Computed values

crystal & space group & case & method & remark & result & expt. \\
\hline
Tm$_{7}$TiTa$_{8}$C$_{16}$ & P$\bar{1}$, triclinic & - & GGA-PBEsol & - & theoretical density 12.20 g/cm³; decomposition energy ΔE$_{d}$ (compound minus competing phases) 18 meV/atom; electronic DOS g(E$_{F}$) 0.18 per eV per atom & - \\
GdMgGa & P$\bar{6}$2m, hexagonal & (0001)-oriented surface & r²SCAN & - & specific surface energy 1.29 J m⁻² & - \\
Ge$_{2}$Te$_{3}$ & P$\bar{1}$, triclinic & neutral vacancy on the Ge sublattice, Ge-rich & r2SCAN+rVV10 & - & ΔE$_{f}$ 1.09 eV & - \\
V$_{3}$W$_{4}$Mo$_{4}$ & C2/m, monoclinic & - & r²SCAN & - & formation energy from the elements -0.09 eV atom⁻¹ & - \\
Ba3SnO4 & Pmn21 & interstitial H & r2SCAN, against HSE06's band edges & - & depth of the donor charge transition level from the CBM 1.13 eV; energy separation between the deepest defect level and the nearest band edge 1.13 eV; acceptor ionisation energy (E$_{A}$ − E$_{V}$) 1.77 eV; formation energy of H_i⁺ at the VBM relative to H$_{2}$ gas -1.27 eV & - \\
Mn$_{2}$Si & I4/mmm, tetragonal & - & r²SCAN & - & theoretical density 6.38 g/cm³; decomposition energy ΔE$_{d}$ (compound minus competing phases) 141 meV/atom; E$_{coh}$ 3.91 eV atom⁻¹; electronic DOS g(E$_{F}$) 0.30 per eV per atom & Mn2Si (phase not stated): density = 6.2 g/cm³ (288 K) \\
SmNbN2 & Pnma & (112) surface & r²SCAN & - & electron work function 3.48 eV & - \\
Mn$_{2}$NbS$_{6}$ & R$\bar{3}$, rhombohedral & - & HSE06 & - & calculated E$_{gap}$ 0.00 eV & - \\
Ca$_{2}$Pt$_{8}$Si & P$\bar{6}$m2, hexagonal & - & r²SCAN & - & net spin moment 0.00 Bohr magnetons per atom & - \\
LiZr3Te6 & P-31m & - & optB86b-vdW & - & volume 28.1 A^3/atom & - \\
TiSn$_{15}$O$_{32}$ & Fmmm, orthorhombic & - & B3LYP & - & net spin moment 0.00 Bohr magnetons per atom & - \\
hexagonal Mn3Ge & P63/mmc & (0001) surface & r²SCAN & - & specific surface energy 1.26 J m⁻² & - \\
Ni$_{2}$GaO$_{4}$ & Fd$\bar{3}$m, cubic & - & r²SCAN & - & net spin moment 0.43 Bohr magnetons per atom & - \\
Zr4CN3 & Pm-3m & - & r²SCAN & - & mean surface energy of the equilibrium morphology 1.579 J m⁻²; relative area of the most exposed facet family in the Wulff construction 100 %; particle flatness (Wulff model) 1; elongation of the Wulff shape 1; sphericity of the Wulff shape 0.81; formation energy of a 5 nm nanoparticle -1.559 eV atom⁻¹ & - \\
MgZnSnO$_{4}$ & P4$_{1}$22, tetragonal & - & r²SCAN & - & net spin moment 0.00 Bohr magnetons per atom & - \\
wolframite-type ScTaO$_{4}$ & - & - & r²SCAN & - & self-trapped electron level depth 1.19 eV; E$_{ST}$ (electron) 0.41 eV; Ta-site electron polaron level below the conduction band edge 1.19 eV & - \\
Sc$_{3}$Mo$_{2}$Si$_{3}$ & P6$_{3}$/mcm, hexagonal & - & r²SCAN & - & mean E$_{vac}$ for a set of vacancies 2.66 eV & - \\
Y$_{6}$FeBi$_{2}$ & P$\bar{6}$2m, hexagonal & - & r²SCAN & - & volume 28.5 A^3/atom & - \\
monoclinic Ga$_{2}$O$_{3}$ & - & - & HSE06 & - & formation energy from the elements -1.96 eV atom⁻¹ & formation enthalpy = -1089.1 kJ/mol (β, monoclinic) \\
Sr$_{2}$Zn$_{2}$As$_{3}$ & C2/m, monoclinic & - & r2SCAN+rVV10 & - & CBM effective mass 0.29 m_e & - \\
Cu$_{2}$ZnGeTe$_{3}$S & Cm, monoclinic & - & HSE06+D3 & - & volume 23.9 A^3/atom & - \\
BaNiTeO6 & P312 & - & r2SCAN+U & - & net spin moment 0.00 Bohr magnetons per atom & - \\
Ni2Te3O8 & C2/c & (001) surface & r²SCAN & - & specific surface energy 0.51 J m⁻² & - \\
Sc$_{5}$Ge$_{4}$ & Pnma, orthorhombic & (100)-oriented surface & r2SCAN+rVV10 & - & specific surface energy 1.54 J m⁻² & - \\
Bi2GeSe4 & R3m & - & HSE06 & - & calculated minimum direct energy gap 0.49 eV; calculated band gap including spin-orbit coupling 0.00 eV & - \\
ordered Ga$_{0.75}$Al$_{0.25}$P & I$\bar{4}$2m, tetragonal & - & r²SCAN & - & formation energy from the elements -0.57 eV atom⁻¹ & - \\
CrB-type TiB & - & no spin & r2SCAN+rVV10 & - & formation energy from the elements -0.90 eV atom⁻¹ & TiB (Pnma): formation enthalpy = -167.2 kJ/mol (SHS calorimetry) \\
Fe$_{9}$Ti$_{3}$O$_{16}$ & P$\bar{1}$, triclinic & - & r2SCAN+U & - & volume 11.1 A^3/atom & - \\
LiMg$_{3}$Ga$_{8}$ & P3m1, trigonal & (10$\bar{1}$1)-oriented surface & RPBE & relaxed again to a volume 9% larger than its try's & ΔE_H (RPBE) 0.14 eV & - \\
CsNi$_{2}$As$_{2}$ & C2/m, monoclinic & - & r²SCAN & - & volume 23.2 A^3/atom & - \\
Ca$_{7}$Ge$_{3}$O$_{2}$ & Cmmm, orthorhombic & - & r²SCAN & - & volume 21.5 A^3/atom & - \\
Heusler Co2TiAl & Fm-3m & elements: metals & r²SCAN & - & lowest energy change on exchanging the positions of two dissimilar atoms 1.39 eV & - \\